At the DFT-PBE level, the (110) surface of rock-salt HfC (9.8 Å thick layer) shows a work function Φ of 3.51 eV. In the lab, HfC (Fm-3m) shows a work function of 3.47 eV (298 K).